At the DFT (r2SCAN) level, TiTa6W5 (Immm) shows a computed electronic band gap of 0.00 eV.